Computed values

When holes in M-niobium pentoxide is calculated with r²SCAN + SOC (remark: The holes are so heavy that they may hop rather than move in bands, which the calculation assumes), the largest ratio of power factor to scattering time at 300 K is 6.4 ×10¹⁰ W/(m K² s), the largest ratio of power factor to scattering time at 600 K is 11 ×10¹⁰ W/(m K² s) and the largest ratio of power factor to scattering time at 900 K is 14 ×10¹⁰ W/(m K² s).
When holes in BaSn2O3 in C2/c is calculated with HSE06 + SOC, the largest ratio of power factor to scattering time at 300 K is 9.4 ×10¹⁰ W/(m K² s), the largest ratio of power factor to scattering time at 600 K is 21 ×10¹⁰ W/(m K² s) and the largest ratio of power factor to scattering time at 900 K is 34 ×10¹⁰ W/(m K² s).
We ran HSE06 + SOC on holes in Mg(HSeO3)2 in P21/c (remark: The holes are so heavy that they may hop rather than move in bands, which the calculation assumes) and found that its largest ratio of power factor to scattering time at 300 K is 9.9 ×10¹⁰ W/(m K² s), its largest ratio of power factor to scattering time at 600 K is 9.2 ×10¹⁰ W/(m K² s) and its largest ratio of power factor to scattering time at 900 K is 7.8 ×10¹⁰ W/(m K² s).
When holes in Sc2VO4(AsO4) in I-4m2 is calculated with HSE06 + SOC, the largest ratio of power factor to scattering time at 300 K is 9.7 ×10¹⁰ W/(m K² s), the largest ratio of power factor to scattering time at 600 K is 29 ×10¹⁰ W/(m K² s) and the largest ratio of power factor to scattering time at 900 K is 44 ×10¹⁰ W/(m K² s).
We ran r²SCAN + SOC on holes in cesium telluride (Cs₂Te) in Pnma and found that its largest ratio of power factor to scattering time at 300 K is 5.7 ×10¹⁰ W/(m K² s), its largest ratio of power factor to scattering time at 600 K is 7.7 ×10¹⁰ W/(m K² s) and its largest ratio of power factor to scattering time at 900 K is 8.6 ×10¹⁰ W/(m K² s).
When electrons in AlCl3 in C2/m is calculated with r²SCAN + SOC, the largest ratio of power factor to scattering time at 300 K is 9.7 ×10¹⁰ W/(m K² s), the largest ratio of power factor to scattering time at 600 K is 24 ×10¹⁰ W/(m K² s) and the largest ratio of power factor to scattering time at 900 K is 32 ×10¹⁰ W/(m K² s).
When holes in half-Heusler TiRhSb is calculated with r²SCAN + SOC (remark: The undoped crystal's own electrons and holes change the coefficient by 10 μV/K or more up to 10¹⁹ per cm³ at 900 K, and the second set's often at heavier doping and lower temperature too. Those values hang on the gap, and on giving electrons and holes the same relaxation time), the peak thermoelectric power factor per relaxation time at 300 K for a thermopower magnitude of 100 μV/K or more is 14 ×10¹⁰ W/(m K² s).
When electrons in Be2PN3 in Cmc21 is calculated with HSE06 + SOC, the largest ratio of power factor to scattering time at 300 K is 14 ×10¹⁰ W/(m K² s), the largest ratio of power factor to scattering time at 600 K is 47 ×10¹⁰ W/(m K² s) and the largest ratio of power factor to scattering time at 900 K is 84 ×10¹⁰ W/(m K² s).
We ran HSE06 + SOC on n-type conduction in CaB₄O₆F₂ in P-1 and found that its largest ratio of power factor to scattering time at 300 K is 3.5 ×10¹⁰ W/(m K² s), its largest ratio of power factor to scattering time at 600 K is 9.6 ×10¹⁰ W/(m K² s) and its largest ratio of power factor to scattering time at 900 K is 18 ×10¹⁰ W/(m K² s).
We ran r²SCAN + SOC on holes in Na₂Cd₃(P₂O₇)₂ in P-1 (remark: The holes are so heavy that they may hop rather than move in bands, which the calculation assumes) and found that its largest ratio of power factor to scattering time at 300 K is 5.9 ×10¹⁰ W/(m K² s), its largest ratio of power factor to scattering time at 600 K is 6.9 ×10¹⁰ W/(m K² s) and its largest ratio of power factor to scattering time at 900 K is 7.4 ×10¹⁰ W/(m K² s).
When n-type conduction in magnesium hexafluoroantimonate (MgSb₂F₁₂) in P-1 is calculated with r²SCAN + SOC, the largest ratio of power factor to scattering time at 300 K is 3.6 ×10¹⁰ W/(m K² s), the largest ratio of power factor to scattering time at 600 K is 9.8 ×10¹⁰ W/(m K² s) and the largest ratio of power factor to scattering time at 900 K is 17 ×10¹⁰ W/(m K² s).
We ran HSE06 + SOC on holes in AuAlSe2 in P42/m and found that its largest ratio of power factor to scattering time at 300 K is 7.6 ×10¹⁰ W/(m K² s), its largest ratio of power factor to scattering time at 600 K is 18 ×10¹⁰ W/(m K² s) and its largest ratio of power factor to scattering time at 900 K is 25 ×10¹⁰ W/(m K² s).
We ran r²SCAN + SOC on n-type conduction in cation-ordered orthorhombic zinc titanium nitride and found that its largest ratio of power factor to scattering time at 300 K is 7.2 ×10¹⁰ W/(m K² s), its largest ratio of power factor to scattering time at 600 K is 22 ×10¹⁰ W/(m K² s) and its largest ratio of power factor to scattering time at 900 K is 38 ×10¹⁰ W/(m K² s).
We ran r²SCAN + SOC on holes in LaWBO6 in P21 and found that its largest ratio of power factor to scattering time at 300 K is 19 ×10¹⁰ W/(m K² s), its largest ratio of power factor to scattering time at 600 K is 35 ×10¹⁰ W/(m K² s) and its largest ratio of power factor to scattering time at 900 K is 41 ×10¹⁰ W/(m K² s).
When n-type conduction in Ba₂SrCaTe₄ in P2/m is calculated with r²SCAN + SOC, the largest ratio of power factor to scattering time at 300 K is 10 ×10¹⁰ W/(m K² s), the largest ratio of power factor to scattering time at 600 K is 28 ×10¹⁰ W/(m K² s) and the largest ratio of power factor to scattering time at 900 K is 52 ×10¹⁰ W/(m K² s).
We ran r²SCAN + SOC on n-type conduction in BaZn₃ScGaO₇ in P6₃mc and found that its largest ratio of power factor to scattering time at 300 K is 2.4 ×10¹⁰ W/(m K² s), its largest ratio of power factor to scattering time at 600 K is 6.5 ×10¹⁰ W/(m K² s) and its largest ratio of power factor to scattering time at 900 K is 12 ×10¹⁰ W/(m K² s).
We ran r²SCAN + SOC on holes in BaSrNF in R3m (remark: The holes are so heavy that they may hop rather than move in bands, which the calculation assumes) and found that its largest ratio of power factor to scattering time at 300 K is 17 ×10¹⁰ W/(m K² s), its largest ratio of power factor to scattering time at 600 K is 17 ×10¹⁰ W/(m K² s) and its largest ratio of power factor to scattering time at 900 K is 16 ×10¹⁰ W/(m K² s).
We ran HSE06 + SOC on n-type conduction in ordered Cs₀.₅Li₀.₅F in C2/c and found that its largest ratio of power factor to scattering time at 300 K is 2.9 ×10¹⁰ W/(m K² s), its largest ratio of power factor to scattering time at 600 K is 8.0 ×10¹⁰ W/(m K² s) and its largest ratio of power factor to scattering time at 900 K is 15 ×10¹⁰ W/(m K² s).
When n-type conduction in LiCa₂SiN₃ in P2₁/c is calculated with HSE06 + SOC, the largest ratio of power factor to scattering time at 300 K is 8.4 ×10¹⁰ W/(m K² s), the largest ratio of power factor to scattering time at 600 K is 17 ×10¹⁰ W/(m K² s) and the largest ratio of power factor to scattering time at 900 K is 25 ×10¹⁰ W/(m K² s).
When holes in potassium tetrafluoropalladate(II) (K₂PdF₄) in C2/m is calculated with HSE06 + SOC (remark: The holes are so heavy that they may hop rather than move in bands, which the calculation assumes), the largest ratio of power factor to scattering time at 300 K is 5.7 ×10¹⁰ W/(m K² s), the largest ratio of power factor to scattering time at 600 K is 4.0 ×10¹⁰ W/(m K² s) and the largest ratio of power factor to scattering time at 900 K is 3.0 ×10¹⁰ W/(m K² s).
When holes in grumiplucite (Bi₂HgS₄) is calculated with r²SCAN + SOC (remark: The undoped crystal's own electrons and holes change the coefficient by 10 μV/K or more up to 10¹⁸ per cm³ at 900 K, and the second set's often at heavier doping and lower temperature too. Those values hang on the gap, and on giving electrons and holes the same relaxation time. r2SCAN usually makes a gap too narrow. HSE06 gives these bands a gap of 1.35 eV), the peak thermoelectric power factor per relaxation time at 300 K for a thermopower magnitude of 100 μV/K or more is 6.5 ×10¹⁰ W/(m K² s).
We ran r²SCAN + SOC on n-type conduction in YSc(BO₃)₂ in R-3 and found that its largest ratio of power factor to scattering time at 300 K is 15 ×10¹⁰ W/(m K² s), its largest ratio of power factor to scattering time at 600 K is 27 ×10¹⁰ W/(m K² s) and its largest ratio of power factor to scattering time at 900 K is 30 ×10¹⁰ W/(m K² s).
When holes in RbBe2F5 in C2 is calculated with r²SCAN + SOC (remark: The holes are so heavy that they may hop rather than move in bands, which the calculation assumes), the largest ratio of power factor to scattering time at 300 K is 14 ×10¹⁰ W/(m K² s), the largest ratio of power factor to scattering time at 600 K is 13 ×10¹⁰ W/(m K² s) and the largest ratio of power factor to scattering time at 900 K is 12 ×10¹⁰ W/(m K² s).
When n-type conduction in rhombohedral tungsten disulfide is calculated with r²SCAN + SOC (remark: The undoped crystal's own electrons and holes change the coefficient by 10 μV/K or more up to 10¹⁸ per cm³ at 900 K, and the second set's often at heavier doping and lower temperature too. Those values hang on the gap, and on giving electrons and holes the same relaxation time. r2SCAN usually makes a gap too narrow. HSE06 gives these bands a gap of 1.45 eV), the largest ratio of power factor to scattering time at 300 K is 23 ×10¹⁰ W/(m K² s), the largest ratio of power factor to scattering time at 600 K is 66 ×10¹⁰ W/(m K² s) and the largest ratio of power factor to scattering time at 900 K is 110 ×10¹⁰ W/(m K² s).